Simulation summary

crystal & space group & case & method & remark & result \\
\hline
ferroelectric orthorhombic hafnium oxide & - & $\mathrm{In_{Hf}}$, charge -2, spin 1/2, about C1 symmetry, nucleus: O with 2 Hf at 1.97 to 2.06 Å and 1 In at 2.29 Å, 2.29 Å from the atom with the most spin & hybrid DFT (HSE06) & this charge is never the stable one; the electron may be partly the host's own & ¹⁷O A$_{iso}$ -59.0 MHz; electron–nuclear dipolar coupling constant T for ¹⁷O (A∥ = A$_{iso}$ + 2T) -5.49 MHz; eQV_zz/h at the ¹⁷O nucleus 1.75 MHz; asymmetry parameter η 0.56; Voronoi atomic spin population ρ 0.049 electrons; local s-channel spin population (PAW-sphere projection) 0.006 electrons \\
amorphous In-Ga-Zn-O (In:Ga:Zn = 2:3:1) & - & Ga atom (bonded to 4 O; 2.85 Å from the defect) at an O vacancy holding one H (charge +1; as H on metal; the missing O was bonded to 2 In and 1 Ga; nearest metals Ga at 1.9 Å, In at 1.9 Å, In at 2.5 Å, Ga at 2.9 Å and Zn at 3.0 Å) & DFT (r2SCAN) & such values missed their lab check; a learned potential made the glass & nuclear quadrupole coupling constant C_Q of ⁷¹Ga 6.1 MHz; electric field gradient asymmetry parameter 0.87 \\
wurtzite gallium nitride & #186 & $\mathrm{Mg_{Ga}}$-$\mathrm{Fe_{Ga}}$, charge 0, spin 2, about Cs symmetry, nucleus: Ga with 4 N at 1.91 to 1.98 Å, 3.21 Å from the atom with the most spin, mean of 2 alike & hybrid DFT (HSE06) & - & Voronoi atomic spin population ρ 0.009 electrons; local s-channel spin population (PAW-sphere projection) 0.002 electrons; PAW-sphere p spin population of the atom 0.004 electrons; atomic d spin population ρ$_d$ (PAW sphere) 0.002 electrons \\
bare Ru(0001) & - & band of the scissor of CH2 bonded to C and three Ru (one mode per cell) at the reacting site before the step Et* → CH2=CH2* + H* (earlier: Et is adsorbed alone), 1.0 nm² cell & r2SCAN+rVV10 & such values missed their lab check in r2SCAN+rVV10 & harmonic vibrational wavenumber ν̃ 1197 cm^-1; ω$_{harm}$ (D in place of H) 836 cm^-1 \\
the aqueous half-reaction [VOF4(H2O)]⁻ + H⁺ + e⁻ ⇌ [VF4(OH)(H2O)]⁻ & - & - & ωB97M-V/SMD//B3LYP-D4 with 12 explicit outer waters & the method's mean absolute error on like measurements is 0.19 V & standard reduction potential vs. SHE 0.90 V \\
regular Si-Si bond + Cl near the SiO$_2$/Si(001) interface (model 3) & - & 1.6 Å from interface 1 on the Si side & HISS & one site in one model; shallow levels aren't counted; the passivant doesn't stay bonded at the defect; the defect moves or rebonds away from this site; its depth differs with its charge & equilibrium trap charge state with E$_F$ at E$_v$ of Si 1 e; thermodynamically stable charge state for E$_F$ at the Si CBM -1 e \\
TiO$_2$-terminated tetragonal SrTiO$_3$ (001), originally clean, after adsorbing 9.9 HF per square nanometre & - & removal of one surface atom as TiF4(g), surface unit cell of 1.21 nm² & rev-vdW-DF2//r2SCAN+rVV10 & not checked against measurements; a rebuilt layer, which a real surface needn't reach; an upper bound & removal energy of the most easily removed site found, with surface species providing any ligands 3.96 eV \\
SrTiO$_3$ in the perovskite structure with 6 Ba and 6 Zr substituting for Sr and Ti, respectively, per 8 f.u. & - & monoclinic Cm, one special quasirandom structure, stress-free, pseudocubic axes a ≤ b ≤ c & PBEsol on r2SCAN+rVV10 geometries & not checked against measurements & a-axis Born effective charge averaged over the Zr atoms 6.26 e; average Born effective charge of Zr along the b axis 6.26 e; Born effective charge along c averaged over all Zr ions 6.08 e; a-axis Born effective charge averaged over the Ti atoms 6.12 e; average Born effective charge of Ti along the b axis 6.12 e; Born effective charge along c averaged over all Ti ions 5.11 e \\
AlN(10-10), with one NH2 on each top Al and one H on each top N & - & band of the Hf-N stretch of N bonded to two C and Hf (mixed with the rock of CH3 bonded to N; 2 modes per cell) at the reacting site after the step N-H* + Hf(NMe2)4 → N-Hf(NMe2)3* + HNMe2, 0.9 nm² cell & rev-vdW-DF2 & not checked against measurements; the product may have lower forms & infrared band strength per cell for out-of-plane polarisation 4.2 km/mol \\
V_O–Cl complex near the a-HfO$_2$/a-InGaZnO$_4$ interface & - & in the amorphous HfO$_2$, 5.7 Å away from interface 1 & DFT (r2SCAN) & one site in one model; a lower structure may be missing; the passivant doesn't stay bonded at the defect; includes a wider rearrangement of the stack; its depth differs with its charge; not checked against measurements & E$_b$(Cl) at E$_F$ = E$_V$ of a-InGaZnO$_4$ (vs. free Cl atom, E$_b$ > 0 means bound) 2.05 eV \\
4H-silicon carbide & #186 & $\mathrm{V_{Si}}$-$\mathrm{Mg_{Si}}$, Si_k–Si_k site pair, M(q = -1) = 1 μ_B, M(q = -2) = 2 μ_B, with the q = -2 state metastable & DFT (r2SCAN) & the same atoms are lower as another defect; may be a broken-symmetry spin state; the spin is unsure; the pair isn't bound at some charges; one vibration describes it poorly; other motions may carry the capture; such barriers missed their lab check, and real ones can be far lower & Marcus activation energy for hole capture by the defect in charge state -2 0.23 eV \\
HfO$_2$ on SiO$_2$/Si(110) & - & O vacancy (charge +1; spin moment 1 μB; 1.5 Å into the amorphous HfO2 from the SiO2/HfO2 interface nearest the channel's upper face; nearest its centre are Hf at 2.0 Å, Hf at 2.1 Å and Hf at 2.1 Å) in a stack & PBEsol on HSE06 geometries & atoms' shifts narrowly missed their lab check; one small model of the interface & defect-induced initial-state O 1s binding-energy shift averaged over 2 atoms 2.6 Å from the defect center 0.47 eV; defect-induced initial-state O 1s core-level shift for one atom 2.7 Å from the defect center 0.33 eV; defect-induced chemical shift of the oxygen 1s binding energy (initial state, one atom, lower-valued of 2 environments at 2.9 Å from the defect centre) 0.22 eV; defect-induced O 1s core-level binding energy shift (initial-state approximation, single atom at 2.9 Å from the defect centre, higher-valued of 2 groups there) 0.43 eV; defect-induced initial-state O 1s core-level shift for one atom 3.1 Å from the defect center 0.14 eV; defect-induced initial-state Si 2p core-level shift for one atom 3.5 Å from the defect center 0.29 eV \\
amorphous gallium zinc oxide with an atomic Ga:Zn ratio of 2:1 & - & Ga atom (bonded to 4 O; 3.19 Å from the defect) at interstitial H (charge -1; as H on metal; nearest metals Ga at 1.5 Å, Ga at 2.5 Å, Ga at 2.8 Å, Ga at 3.0 Å and Ga at 3.1 Å) & LAK on r2SCAN geometries & such values missed their lab check; a learned potential made the glass; usually not the lowest form at this charge; the sign means little, as η is near 1 & nuclear quadrupole coupling constant C_Q of ⁷¹Ga 11.8 MHz \\
amorphous SiOₓ with x = 1.5 (modelled as Si44O66) & - & one triplet O2 molecule, at one cell's bottleneck, in a ring of 7 Si and 5 O atoms, centred 1.99 Å from the nearest atom of the undisturbed glass, closest contact O to O 2.43 Å & PBE0-D3(BJ) on r2SCAN+rVV10 geometries & not checked against measurements; the glass is a bond-switching model; the search can miss sites where the gas takes an electron or reacts & E$_a$ for permeation (highest transition state on the easiest route through the glass vs. the free gas) 1.15 eV; overall diffusion barrier along the optimal minimum-energy path (MEP) through the glass, referenced to the lowest-energy site 1.37 eV \\
hexagonal lanthanum oxide & - & $\mathrm{Cu_{La}}$, μ$_{tot}$(q = -1) = 1 μB, μ$_{tot}$(q = -2) = 0 μB & hybrid DFT (HSE06) & it has rearranged away from the named sites; such energies were too low in their lab check & vertical photoluminescence energy for electron capture at charge -1 0.65 eV; Franck-Condon photoionization energy for electron release from charge -2 4.37 eV \\
surface step Si$_2$H$_6$* + Cl* → SiH$_3$SiH$_2$* + HCl* on the Co/Si-terminated CoSi(100) surface at a preadsorbed Cl coverage of 8.5 nm⁻² & - & 1.17 nm² surface supercell & harmonic transition-state theory on RPBE//rev-vdW-DF2 & the surface itself rearranges; the layer rearranges into a higher form than its reference, and a lower one may exist & log10 of the backward rate constant in site⁻¹ s⁻¹ at 300 °C and unit coverages -0.5 \\